DFT results

According to PBEsol ΔSCF on HSE06 geometries, a Zn atom (bonded to 3 O at 1.97 to 2.07 Å and 1 N at 2.00 Å; bonded to the added N; 3.1 Å into the amorphous InGaZn4O7 from the interface) at an O vacancy with added N (charge +4; spin moment 1 μB; 1.7 Å into the amorphous InGaZn4O7 from the interface) in a stack of amorphous Al2O3 on amorphous InGaZn4O7 (remark: atoms' shifts narrowly missed their lab check; one small model of the interface; the mean of any spin-split line; includes a wider rearrangement of the stack; atoms move off their sites) has a Zn 2p chemical shift from the average binding energy in the bulk-like region of the amorphous InGaZn4O7 in the absence of the defect of 1.11 eV.